Crystal  System  Method  Remark  Mean length of the stretching bonds [Å]
bare a-InGaZnO4  band of the symmetric C-H stretch of CH3 bonded to Ga (one mode per cell) at the reacting site before the step AlMe2* → AlMe* + Me* (earlier: AlMe3 monomer dissociates at its bond to Me), 1.2 nm² cell  DFT (PBEsol)  one small patch, and a learned potential made the glass  1.101